Calculations on rhombohedral Mo<sub>3</sub>Nb<sub>2</sub> in R-3m, #166 with HSE06 hybrid DFT yield a calculated band gap E<sub>g</sub> of 0.0 eV.
Calculations on the (10-10) face of hexagonal MgO in P6<sub>3</sub>mc, #186 (11.3 Å film) with r2SCAN meta-GGA yield a specific surface energy of 1.7 J m⁻². When MgO (Fm-3m) is measured, the mean surface energy is 1.2 J/m² (approximate experimental value).
With r2SCAN meta-GGA, we obtain for B2 InY in Pm-3m, #221 a density of states N(E) averaged over approximately E<sub>F</sub> ± 0.4 eV of 0.535 states/eV per atom.
With r2SCAN+D3(BJ), we obtain for an Al-on-Sn substitution (Al<sub>Sn</sub>) in trigonal Hf<sub>2</sub>Se<sub>8</sub>SnZr in P3m1, #156 (1 in 4) a substitution energy of -0.4 eV.
With HISS, we obtain for the (100) face of orthorhombic Cu<sub>2</sub>S<sub>3</sub>Si in Imm2, #44 (10.9 Å film) (remark: doubtful: it includes the strain energy of another functional's geometry) a specific surface energy of 0.3 J m⁻².
Calculations on O substituting for N (site 1 of 3) in ZrNb3CN3 in P3m1 (1 in 12) with r2SCAN meta-GGA yield a unit-cell parameter a of 3.047 Å, a unit-cell parameter c of 11.07 Å, a mean distance between the dopant and its 6 nearest neighbours of 2.285 Å and a relative change in volume per atom of 0.227 %.
With HSE06 hybrid DFT, we obtain for the (010) surface of SrPt2InSb in P21/m (6.8 Å film) a density of states N(E) averaged over approximately E<sub>F</sub> ± 0.2 eV of 0.505 states/eV per atom.
Calculations on Ni3C in P6322 with HSE06 hybrid DFT yield a density of states N(E) averaged over approximately E<sub>F</sub> ± 0.2 eV of 0.387 states/eV per atom.
Calculations on the (110) face of double perovskite Ba<sub>2</sub>CaO<sub>6</sub>Te (8.9 Å film) with r2SCAN meta-GGA yield an E<sub>vac</sub> − E<sub>VBM</sub> of 5.6 eV.
With evGW0@r2SCAN, we obtain for a neutral Sb-on-P antisite (Sb<sub>P</sub>) (site 1 of 3) in triclinic ordered InP<sub>0.75</sub>Sb<sub>0.25</sub> in P1, #1 (32-atom cell) a calculated widest DOS gap near the Fermi level E<sub>F</sub> of 0.439 eV and a calculated HOMO-LUMO energy gap ΔE<sub>HL</sub> of 0.439 eV.
With HSE06 hybrid DFT, we obtain for the (010) face of monoclinic N<sub>6</sub>YZr<sub>5</sub> in C2/m, #12 (9.7 Å film) (remark: doubtful: it includes the strain energy of another functional's geometry) a specific surface energy of 3.0 J m⁻².
Calculations on the (11-20) surface of Sc5C in R-3m (6.5 Å film) with DFT (PBEsol) yield a density of states N(E) averaged over approximately E<sub>F</sub> ± 0.2 eV of 1.501 states/eV per atom.
Calculations on Zn substituting for Al (10-fold site) in FeAl3Si2 in Pbcn (1 in 12) with rMS-RPBEl yield a density of states N(E) averaged over approximately E<sub>F</sub> ± 0.4 eV of 0.279 states/eV per atom.
Calculations on the (111) face of cubic Mn<sub>3</sub>Pt in Pm-3m, #221 (6.2 Å film) with mBEEF yield a density of states N(E) averaged over approximately E<sub>F</sub> ± 0.2 eV of 1.122 states/eV per atom, a spin polarisation in the vicinity of the Fermi level of -29.70 % and a maximum atom-resolved spin moment of 3.652 μ_B.
Calculations on the (110) face of orthorhombic CV<sub>3</sub> in Cmcm, #63 (8.4 Å film) with DFT (PBEsol) yield a calculated band gap E<sub>g</sub> of 0.0 eV.
Calculations on the (100) face of monoclinic Cd<sub>6</sub>SSe<sub>4</sub>Te in C2, #5 (6.5 Å film) with DFT-LDA yield a calculated smallest valence-to-conduction band gap at the same k-point of 1.410 eV.